polar orthorhombic hafnium dioxide [Pca2₁], Al diffusing interstitially, path: the lowest for long-range travel along one line, charge +1
functional: r2SCAN
remark: energies and stresses disagree on it; not checked against measurements
migration volume (positive if pressure raises the barrier): 1.9 Å³